Simulation summary

At the GFN1-xTB (tight binding) level, SiSn (F-43m) (at 2 GPa) shows an enthalpy relative to the I-4m2 structure of 382.7 meV/atom. At the PET-OMat-S (machine-learned potential) level, SnGe (F-43m) (at 4 GPa) shows an enthalpy relative to the I-4m2 structure of 15.56 meV/atom.